{"formula": "AlB2-type tantalum diboride", "sg": "No. 191", "xc": "DFT-PBE", "density of states within about 0.2 eV of the Fermi energy [states/eV per atom]": 0.354, "average electron speed at the Fermi level [10⁵ m/s]": 8.457, "direction-averaged Drude plasma frequency [eV]": 9.033, "unscreened plasma energy in the basal plane [eV]": 8.893, "free-carrier plasma energy in the c direction [eV]": 9.306, "directionally averaged resistivity–mean free path product [10⁻¹⁶ Ω m²]": 5.821}
{"formula": "Sr2YTaF12", "sg": "No. 21", "xc": "BLYP", "calculated bandgap energy [eV]": 4.6}